Relaxed structures from a DFT study of one Zr atom on free-standing monolayer 1H-WS2 with a vacancy of one W and all its six S neighbours

They can include metastable forms and reference structures, such as a clean host or a free molecule. Learned potentials proposed many of the starting structures, and made any amorphous part.

A slab (S48W26Zr), relaxed in r2SCAN+rVV10:
75
Lattice="14.2655 8.2362 0 -14.2655 8.2362 0 0 0 17" pbc="T T F"
S -2.947 1.701 6.938
S 2.946 1.702 6.938
S -1.542 4.487 6.924
S 1.54 4.487 6.924
S -9.61 7.328 6.924
S 9.608 7.328 6.925
S -3.116 12.895 6.924
S 3.114 12.894 6.924
S -0.001 13.07 6.938
S -4.714 4.512 6.963
S 4.713 4.512 6.963
S -7.914 4.569 6.951
S 7.912 4.569 6.951
S -6.35 7.308 6.955
S -3.155 7.32 6.955
S -0.001 7.336 6.95
S 3.153 7.32 6.954
S 6.349 7.308 6.955
S -8.003 10.062 6.963
S -4.763 10.081 6.955
S -1.552 10.135 6.963
S 1.55 10.135 6.963
S 4.761 10.081 6.955
S 8.001 10.062 6.964
W -4.627 2.671 8.51
W -1.363 2.66 8.463
W 1.361 2.659 8.461
W 4.625 2.671 8.51
W -9.541 5.508 8.49
W -6.32 5.466 8.511
W -3.139 5.453 8.501
W -0.001 5.457 8.49
W 3.137 5.453 8.5
W 6.318 5.466 8.511
W 9.539 5.508 8.491
W -11.282 8.086 8.461
W 11.28 8.086 8.463
W -7.975 8.228 8.5
W -4.756 8.236 8.51
W 4.754 8.236 8.51
W 7.973 8.228 8.501
W -1.575 8.268 8.511
W 1.573 8.268 8.511
W -6.374 10.976 8.511
W -3.154 11.029 8.5
W 3.152 11.028 8.5
W 6.372 10.976 8.511
W -0.001 11.131 8.51
W -1.623 13.964 8.462
W 1.622 13.963 8.462
Zr -0.002 0.002 9.296
S -1.537 4.461 10.033
S 1.535 4.46 10.032
S -9.636 7.337 10.032
S 9.634 7.336 10.033
S -3.095 12.913 10.033
S 3.094 12.912 10.033
S -2.807 1.62 10.076
S 2.805 1.62 10.075
S -4.7 4.515 10.058
S 4.699 4.515 10.058
S -7.931 4.579 10.059
S 7.929 4.579 10.06
S -6.36 7.314 10.061
S -3.155 7.309 10.061
S -0.001 7.316 10.059
S 3.153 7.309 10.061
S 6.358 7.313 10.061
S -8.007 10.049 10.058
S 8.005 10.049 10.058
S -4.753 10.087 10.061
S -1.561 10.145 10.058
S 1.559 10.145 10.058
S 4.752 10.087 10.061
S -0.001 13.232 10.075
